gaseous Ru(acac)2(CO)2, acac: acetylacetonato | PBE0-D3(BJ) | dipole moment μ: 3.62 D | ε_HOMO: -6.32 eV | calculated energy difference between the LUMO and the HOMO: 5.09 eV | zero-point vibrational energy: 644.0 kJ mol⁻¹ | S°(298 K): 625 J/(mol K) | harmonic frequency of the strongest IR band: 2091 cm-1
monoclinic hafnia, complex formed by a N-for-O substitution and a F-for-O substitution, in its lowest form at each charge | DD-r2SCAN (remark: not checked against measurements) | V_rel (q = -1, EF = VBM): 6.0 Å³ | relaxation volume for q = -1, EF at the CBM: 4.7 Å³
AlCl3 on hydroxylated SrO-terminated tetragonal SrTiO3(001) with 3.3 μ2-OH (Sr–OH–Sr) and 3.3 lattice OH per nm², coverage 0.83 per nm², intact | r2SCAN+rVV10 (remark: not checked against measurements; the real surface's reconstruction is left out; counts from the monomer, though the vapour can be largely dimers; the surface is metastable, as it has a lower form) | adsorption energy E_ads (negative = exothermic): -4.32 eV
gas-phase reaction BH2Ph → BH + C6H6 | transition-state theory on PBE0-D3(BJ) (remark: not checked against measurements) | lg(k∞/s⁻¹) at T = 200 °C: -31.1 | lg(k∞/s⁻¹) at T = 300 °C: -23.2 | lg(k∞/s⁻¹) at T = 400 °C: -17.6